DFT results

As measured, bulk CdTe (zincblende, F-43m) has a band gap of 1.56 eV (300 K). We ran HSE06@PBE on cadmium telluride (110) (thickness t = 13.8 Å) and found that its calculated electronic band gap is 1.96 eV.